First-principles data

* SrAuAl2 (space group Cmcm, No. 63), (100) surface plane, outermost layer SrAuAl2, subsurface SrAuAl2: DFT (r2SCAN) outer atoms move out from slab middle (Sr) -0.05 Å, outer atoms move out from slab middle (Au) -0.07 Å, outer atoms move out from slab middle (Al) 0.12 Å